{"compound": "ordered Na0.5Li0.5H2OCl", "space_group": "Cmcm", "method": "SevenNet-0 (machine-learned potential)", "θ_D from elastic constants [K]": 342.8}
{"compound": "ordered Mo0.75W0.25Si2", "space_group": "Immm", "method": "DFT (PBEsol)", "θ_D from elastic constants [K]": 711.3}
{"compound": "ordered LiTa0.5Nb0.5O3", "space_group": "R-3", "method": "DFT (PBE)", "θ_D from elastic constants [K]": 609.5}
{"compound": "ordered Si1.5Ge0.5C", "space_group": "P2_1", "method": "MACE-MPA-0 (machine-learned potential)", "θ_D from elastic constants [K]": 585.2}
{"compound": "TiSiN2O", "space_group": "Cc", "method": "DFT (PBEsol)", "θ_D from elastic constants [K]": 546.6}
{"compound": "Sn2Au3Mn3", "space_group": "Amm2", "method": "MACE-MPA-0 (machine-learned potential)", "θ_D from elastic constants [K]": 142.2}
{"compound": "ordered Hf0.8Zr0.2C", "space_group": "Immm", "method": "PET-MAD-S 1.6 (machine-learned potential)", "θ_D from elastic constants [K]": 547.2}
{"compound": "KCsGeF6", "space_group": "P3m1", "method": "DFT (PBEsol)", "θ_D from elastic constants [K]": 194.5}
{"compound": "CoNi3Pd4", "space_group": "R-3m", "method": "SevenNet-0 (machine-learned potential)", "θ_D from elastic constants [K]": 316.6}
{"compound": "V2W2ScHf", "space_group": "Imm2", "method": "PET-MAD-S 1.6 (machine-learned potential)", "θ_D from elastic constants [K]": 307.1}
{"compound": "ordered CdGe0.5Si0.5O3", "space_group": "P2_1/c", "method": "MACE-MPA-0 (machine-learned potential)", "θ_D from elastic constants [K]": 593.9}
{"compound": "ordered Zn0.5Hg0.5Te", "space_group": "P-4m2", "method": "RPBE", "θ_D from elastic constants [K]": 167.5}
{"compound": "L10 NiCu", "method": "DFT (r2SCAN)", "θ_D from elastic constants [K]": 414.7}
{"compound": "ordered Hf0.5Zr0.5N", "space_group": "Pmmn", "method": "DFT (PBE)", "θ_D from elastic constants [K]": 558.9}
{"compound": "Sn3Fe8Ti4C", "space_group": "Pm-3m", "method": "DFT-LDA", "θ_D from elastic constants [K]": 467.2}
{"compound": "Y2GeSiO7", "space_group": "Cm", "method": "MACE-MPA-0+D3(BJ) (machine-learned potential)", "θ_D from elastic constants [K]": 473.4}
{"compound": "In4Sb3As", "space_group": "P-43m", "method": "DFT (PBE)", "remark": "doubtful: the k-mesh, or the interpolation on it, may be too coarse", "θ_D from elastic constants [K]": 162.5}
{"compound": "VNbTa2O8", "space_group": "C222", "method": "SevenNet-0 (machine-learned potential)", "θ_D from elastic constants [K]": 300.2}
{"compound": "ordered In0.5GaAl0.5S3", "space_group": "R3", "method": "PET-OMat-S+D3(BJ) (machine-learned potential)", "θ_D from elastic constants [K]": 335.3}
{"compound": "SiGeN2O", "space_group": "P21", "method": "MACE-MPA-0 (machine-learned potential)", "θ_D from elastic constants [K]": 605.7}
{"compound": "SiGe3", "space_group": "P-4m2", "method": "Tersoff (force field)", "θ_D from elastic constants [K]": 412.9}
{"compound": "SnZrSiGeO8", "space_group": "Pmmm", "method": "rigid-ion Morse (force field)", "θ_D from elastic constants [K]": 682.5}
{"compound": "ordered CdS0.5Te0.125Se0.375", "space_group": "P3m1", "method": "Stillinger-Weber (force field)", "θ_D from elastic constants [K]": 276.1}
{"compound": "Ga6NP2As3", "space_group": "Cm", "method": "PET-MAD-S 1.6 (machine-learned potential)", "θ_D from elastic constants [K]": 379.6}